Within transition-state theory on r2SCAN+rVV10 (no better than guessing on published processes), the initial uptake of bis(cyclopentadienyl)ruthenium after the inhibitor 3-hexyne (100 Pa; a full layer wherever it stays) on bare TiN(100) versus amorphous SiO2 with 4.1 OH per nm² (precursor at 10 Pa) (remark: this method missed its lab check on sticking probabilities; first steps on ideal surfaces, not a film's selectivity; one patch of a glass that a learned potential made; the slab has a lower form; this approach missed its lab check on selectivity; uptake on TiN(100) is rough) is found to have a log₁₀(r(TiN(100))/r(SiO2)), T = 150 °C of -11.2, a log₁₀(r(TiN(100))/r(SiO2)), T = 250 °C of -9.9 and a log₁₀(r(TiN(100))/r(SiO2)), T = 350 °C of -8.9.